Simulation summary

IrMgSr2O6 in I4/m by r²SCAN+rVV10 → largest atomic moment 1.11 μB, magnetisation 0.00 T, lead of parallel spins over the best other order -85 meV per magnetic atom
Co2RbTeO6 in C2 by r²SCAN+rVV10 → largest atomic moment 2.55 μB, magnetisation 0.00 T, lead of parallel spins over the best other order -1 meV per magnetic atom